Calculated properties

Na2BrF (P4/mmm, No. 123)
functional: DFT-PBEsol
remark: doubtful: the cell and its end members may not have kept one structure
E_mix (ref. NaF and NaBr, both Fm-3m): 204.4 meV/atom